Calculated properties

Compound  Symmetry  Case  Theory  Remark  Formation energy with Fermi level in mid gap [eV]
tetragonal KLi2AsSe4  No. 121  Mn_Li defect, in the growth regime where the defect forms most readily  r²SCAN+rVV10 with HSE06 band edges  further charges may be stable  0.55
hexagonal Sr2(NO3)(OH)3  No. 189  v_H defect, reservoirs: phases into which the host would decompose  r²SCAN with HSE06 band edges  -  1.00
orthorhombic SrTiO3  No. 74  Cl_O defect, Wyckoff site 8g, x = 0.25, y = 0.51, z = 0.25, growth conditions minimizing the defect's E_form  r²SCAN with HSE06 band edges  further charges may be stable; By its imaginary polar vibration the perfect crystal would distort at 0 K, and these numbers are for the undistorted form  0.81
ringwoodite (Mg2SiO4)  -  Si_Mg defect, in the growth regime where the defect forms most readily  r²SCAN with HSE06 band edges  -  1.46
SrAl2GeO6  C2/c  Al on Ge's site, in the growth that favours it most  r²SCAN with HSE06 band edges  further charges may be stable  0.79
monoclinic Ca2LaNbO6  No. 7  W_Nb defect, in the growth regime where the defect forms most readily  r²SCAN with HSE06 band edges  -  -0.80
CaMgGe2O6  C2/c  Li on Mg's site, in the growth that favours it most  r²SCAN with HSE06 band edges  -  0.88
Si  -  Pt_Si defect, in the growth regime where the defect forms most readily  r²SCAN with HSE06 band edges  -  1.81
tetragonal ordered Hf0.5Ti0.5O2  No. 88  Hf_Ti defect, in the growth regime where the defect forms most readily  r²SCAN with HSE06 band edges  -  0.18
tetragonal ordered Cd0.5Zn0.5Te  No. 122  Mn_Zn defect, in the growth regime where the defect forms most readily  r²SCAN+rVV10 with HSE06 band edges  -  0.08
orthorhombic SrMgGe  No. 62  Sr_i defect, in the growth regime where the defect forms most readily  r²SCAN with HSE06 band edges  further charges may be stable  3.37
lithiowodginite (LiTa3O8)  -  W_Ta defect, Wyck. 4e, frac. coords 0 0.67 0.25, defect's lowest-energy growth limit  r²SCAN with HSE06 band edges  -  -0.61
triclinic Ba3Al4O9  No. 2  Cl_O defect, most favourable growth environment for this defect, position 2i, (x, y, z) = (0.04, 0.79, 0.37)  r²SCAN with HSE06 band edges  further charges may be stable  0.50
rhombohedral ordered Sn0.125Ge0.875Te  No. 160  Ge_Sn defect, in the growth regime where the defect forms most readily  r²SCAN+rVV10 with HSE06 band edges  -  -0.06
orthorhombic BaY2O4  No. 62  Y_i defect, in the growth regime where the defect forms most readily  r²SCAN with HSE06 band edges  -  1.08
Dion–Jacobson CsBa2Ta3O10  -  Cs_Ba defect, in the growth regime where the defect forms most readily  r²SCAN with HSE06 band edges  -  1.51
orthorhombic Ba2VN3  No. 64  Mo_V defect, in the growth regime where the defect forms most readily  r²SCAN with HSE06 band edges  further charges may be stable  -0.69
tetragonal BaTiO3  -  Fe_Ba defect, in the growth regime where the defect forms most readily  r²SCAN with HSE06 band edges  By its imaginary polar vibration the perfect crystal would distort at 0 K, and these numbers are for the undistorted form  0.72
monoclinic V2O3(SeO3)2  No. 14  Si_V defect, Wyck. 4e, frac. coords 0.04 0.17 0.43, defect's lowest-energy growth limit  r²SCAN+rVV10 with HSE06 band edges  further charges may be stable  2.54
β-Mg2V2O7  -  Mg_V defect, most favourable growth environment for this defect, position 2i, (x, y, z) = (0.36, 0.29, 0.86)  r²SCAN with HSE06 band edges  -  5.25
monoclinic LiGaW2O8  No. 13  Nb_W defect, in the growth regime where the defect forms most readily  r²SCAN with HSE06 band edges  -  0.85
YAlO3  Pnma  N on O's site, site 8d at 0.21 0.54 0.71, in the growth that favours it most  r²SCAN with HSE06 band edges  further charges may be stable  1.29
TiSn9O20  C2/m  Nb on Ti's site, in the growth that favours it most  r²SCAN with HSE06 band edges  further charges may be stable; Its formation energy is below zero at every Fermi level, so either the crystal takes up this defect in bulk, or a competing phase that would limit it isn't listed  -1.29
monoclinic Ca2Ge3O8  No. 12  Ge_i defect, in the growth regime where the defect forms most readily  r²SCAN with HSE06 band edges  further charges may be stable  2.24
triclinic Al17O21N3  No. 1  S_N defect, Wyck. 1a, frac. coords. 0.48 0.24 0.51, most defect-favoring growth limit  r²SCAN with HSE06 band edges  further charges may be stable  1.45
orthorhombic ZnInGaO4  No. 63  Mg_In defect, in the growth regime where the defect forms most readily  r²SCAN with HSE06 band edges  further charges may be stable  1.09
elpasolite Cs2NaScF6  -  F_i defect, in the growth regime where the defect forms most readily  r²SCAN with HSE06 band edges  -  0.29
alpha-NbO2  I41/a  Nb vacancy, site 16f at 0.13 0.38 0.22, in the growth that favours it most  r²SCAN with HSE06 band edges  further charges may be stable; The perfect crystal gains by a distortion that a defect or a carrier set off in another calculation, so it is probably unstable at 0 K, and these numbers are for the undistorted form  0.72
triclinic BaY2Si2O7F2  No. 2  N_O defect, most favourable growth environment for this defect, position 2i, (x, y, z) = (0.32, 0.07, 0.35)  r²SCAN with HSE06 band edges  -  0.92
orthorhombic ordered Ga0.2Al0.8P  No. 44  Al_i defect, in the growth regime where the defect forms most readily  r²SCAN with HSE06 band edges  further charges may be stable  2.77
Li3NbO4  I-43m  Cl on O's site, site 24g at 0.12 0.12 0.64, in the growth that favours it most  r²SCAN with HSE06 band edges  -  0.76
cubic Ba4Sb6O19  No. 197  Cl_O defect, Wyck. 2a, frac. coords. 0 0 0, most defect-favoring growth limit  r²SCAN with HSE06 band edges  further charges may be stable  -0.61